Calculated properties

compound & system & theory & angle between the newly bound group and the leaving group at the reaction center [°] \\
\hline
first intermediate in the aqueous cleavage of the Ga-O bond of Ga(OH)2(H2O)-OIn(OH)2(H2O) (a cluster model of an oxide of In, Ga, Zn or Sn, such as IGZO or ITO) by HF2⁻ & 3 further explicit waters, etchant at 1 mol/L, a path on which the metal first binds the new group; at this point: with the bond whole and a new group other than water on the metal & B3LYP-D4/C-PCM & 89 \\